Simulation summary

With r²SCAN, we obtain for Sb_S in beta-sodium disulfide in No. 194 (doped at 1 in 16, biaxially strained by +1% in the (0001) plane) a total spin magnetic moment of the cell of 1 μ_B and a maximum local spin moment of 0.264 μ_B.
Calculations on the (10-10) surface plane of FeSi (iron monosilicide) in No. 194 (7.2 Å thick film) with SevenNet-l3i5 (machine-learned potential) yield a surface energy γ of 1.65 J/m2.
With PET-OMat-S (machine-learned potential), we obtain for the (11-20) surface plane of GaInAsBi in No. 156 (4.3 Å thick film) a surface energy γ of 0.28 J/m2.
Calculations on NaLiAg2Cl4 in No. 25 with PBE0@PBE yield a computed VBM–CBM gap of 4.36 eV.